Calculated properties

We ran LAK with a full core hole on r2SCAN geometries on an O atom (neighbours Ga at 1.86 Å (which has 5 O), Ga at 1.86 Å (3 O), Ga at 2.16 Å (5 O); 3.13 Å from the defect) at an O vacancy (charge 0; the missing O was bonded to 1 In and 2 Ga; nearest metals Ga at 1.4 Å, Ga at 1.5 Å, In at 2.3 Å, In at 3.3 Å and In at 3.7 Å) in amorphous InGaZnO4 generated with a cooling rate of 270 K/ps (broadened by 1 eV, energy scale aligned to the experimental peak of ZnO) (remark: such values missed their lab check; a learned potential made the glass; includes a lasting rearrangement of the glass) and found that its O K-edge XANES onset energy at σ = 0.25 Mb is 531.79 eV, its E_centroid (O K-edge XAS, 528–548 eV) is 538.49 eV, its O K-edge NEXAFS peak position (1st of 2) is 534.5 eV and its E_peak (O K-edge XAS, 2nd of 2 peaks) is 539.7 eV.
When an O atom (neighbours In at 2.14 Å (which has 6 O), In at 2.16 Å (5 O), In at 2.16 Å (6 O), In at 2.32 Å (6 O)) in amorphous ternary oxide containing indium and zinc in a mole ratio of 5 to 1 (quenched, defect-free, sample ID 1, 1 eV broadening applied, energy calibrant: measured ZnO peak) is calculated with r2SCAN with half a core hole (remark: such values missed their lab check; a learned potential made the glass), the O K-edge XANES onset energy at σ = 0.25 Mb is 531.32 eV, the E_centroid (O K-edge XAS, 528–548 eV) is 538.39 eV, the O K-edge NEXAFS peak position (1st of 3) is 533.3 eV, the E_peak (O K-edge XAS, 2nd of 3 peaks) is 536.6 eV and the energy position of peak 3 of 3 in the O K-edge absorption spectrum is 540.2 eV.